DFT results

When Ti4MoWP4 (P4/m) is calculated with PBEsol, the volume is 13.8 Å³/atom. When Rb2PtH6 (Fm-3m) is calculated with HSE06, the volume is 17.4 Å³/atom. We ran MACE-MPA-0 (machine-learned potential) on CuMgSiO₄ (Imma) and found that its volume is 9.9 Å³/atom. We ran r²SCAN on Ti₂ZrHfAs₂ (Cmcm) and found that its volume is 17.5 Å³/atom. We ran SOGGA on Fr₅Cl₂I₃ (C2/m) and found that its volume is 51.6 Å³/atom. We ran PBEsol on Pb₄Zn₂Ba₃ (C2/m) and found that its volume is 33.2 Å³/atom. When MgCd2Hg2O5 (C2/m) is calculated with MACE-MPA-0 (machine-learned potential), the volume is 13.6 Å³/atom. When Pd₃Fe (R3̄m) is calculated with EAM (force field), the volume is 14.0 Å³/atom. When V₂ZnMgO₆ (Amm2) is calculated with TM, the volume is 14.1 Å³/atom. When Al₃NiAu₂Zr₂Hf (Amm2) is calculated with HSEsol, the volume is 17.1 Å³/atom. When Sn₂CdI₆ (C2/m) is calculated with r2SCAN+D3(BJ), the volume is 39.7 Å³/atom. When Au₄Pd₄Hf (I4/mmm) is calculated with PBEsol, the volume is 16.2 Å³/atom. When Pb₇Ge₅O₁₆ (Pm) is calculated with PBEsol, the volume is 16.8 Å³/atom. When Pd₄Lu (I4/m) is calculated with PET-OMat-S (machine-learned potential), the volume is 16.8 Å³/atom. We ran MACE-MPA-0 (machine-learned potential) on cotunnite-type europium dichloride and found that its volume is 25.0 Å³/atom. We ran PBEsol on Hg₂SiGeS₂ (Pc) and found that its volume is 21.5 Å³/atom. When Mg3RhGa2 (Immm) is calculated with PBEsol, the volume is 17.7 Å³/atom. When NbV5W4 (P4/mmm) is calculated with PET-OMAD-S (machine-learned potential), the volume is 14.4 Å³/atom. We ran HSE06 on BiYO₂Se (Cmcm) and found that its volume is 17.9 Å³/atom. We ran PET-OMat-S (machine-learned potential) on Ni₂Pt (Cmcm) and found that its volume is 12.5 Å³/atom. We ran HSE06 on Ga₄Li₄S₄Te₃Se (P1) and found that its volume is 23.9 Å³/atom. When InZnPtBa (R3m) is calculated with r2SCAN+SOC, the volume is 26.6 Å³/atom. We ran PBEsol on Si₃GeC₄ (Amm2) and found that its volume is 11.2 Å³/atom. When half-Heusler NiZrGe is calculated with PBE0, the volume is 16.6 Å³/atom. We ran r2SCAN+rVV10 on MnCuCs₂I₅Cl (Fmm2) (remark: doubtful) and found that its volume is 35.8 Å³/atom. We ran PBEsol on PtIrBa₆ (R3̄) and found that its volume is 45.4 Å³/atom. We ran PBEsol on RuN2 (Pnnm) and found that its volume is 8.8 Å³/atom. We ran PBEsol on Ga₅AgCa₆ (Cmmm) and found that its volume is 23.7 Å³/atom. We ran PBEsol on GeHfO₃ (R3m) and found that its volume is 13.9 Å³/atom. We ran HSE06 on InZnPS (Cm) and found that its volume is 23.1 Å³/atom. When Sn₃Rh₂RuMg₃ (P6̄2m) is calculated with PET-OMat-S (machine-learned potential), the volume is 18.3 Å³/atom. We ran HSE06 on CoNbSi (F4̄3m) and found that its volume is 14.3 Å³/atom.